Calculated properties

| Formula | System | Theory | Remark | Excess specific resistance relative to the clean boundary [fΩ m²] | Resistance-area product [fΩ m²] | Electron reflection coefficient R (mean) [%] | Landauer–Büttiker conductance per unit area [×10¹⁵ S/m²] |
|---|---|---|---|---|---|---|---|
| Mg at the Σ9 (114)[1-10] symmetric tilt grain boundary in bcc W | substitutional solute on the W site, 2.35 atoms nm⁻² | r2SCAN + Landauer transport | this method missed its lab check on pure metals' clean boundaries; the functionals differ widely on the added resistance; may not be converged | 0.13 | 1.45 | 55.8 | 0.3840 |
| Sn at the Σ3 (111)[1-10] symmetric tilt grain boundary (coherent twin) in fcc Rh | substituting for Rh, 3.2 solute atoms per nm² | PBEsol + Landauer transport | the same calculation in r2SCAN missed its lab check on pure metals' clean boundaries; the solute hardly binds there; the solute's site lies off the boundary plane; may not be converged | 0.224 | 0.302 | 39.9 | 1.323 |